Computed values

Compound & Case & Theory & Remark & Log10 of the rate of crossing the barrier in s⁻¹ (from the gas at 1 Torr, per free site, 100 °C) & Log10 of the rate of crossing the barrier in s⁻¹ (from the gas at 1 Torr, per free site, 200 °C) & Log10 of the rate of crossing the barrier in s⁻¹ (from the gas at 1 Torr, per free site, 300 °C) & Log10 of the rate of crossing the barrier in s⁻¹ (from the gas at 1 Torr, per free site, 400 °C) & Log10 of the rate constant of crossing the barrier in s⁻¹ (from the adsorbed state, 100 °C) & Log10 of the rate constant of crossing the barrier in s⁻¹ (from the adsorbed state, 200 °C) \\
\hline
α-cristobalite SiO$_2$(101) with 4.9 single Si-OH groups per nm² & reaction O-InMe2* + H2O → O-InMe(OH)* + CH4 (co-reactant's ligand exchange; following O-H* + InMe3 → O-InMe2* + CH4; the grafted In is bonded to one O and one OH of the surface), 1.63 nm² cell & transition-state theory on HSE06-D3(BJ)//r2SCAN+rVV10 & r2SCAN+rVV10 missed its lab check on barriers & -4.0 & -2.7 & -1.9 & -1.3 & -2.2 & 1.1 \\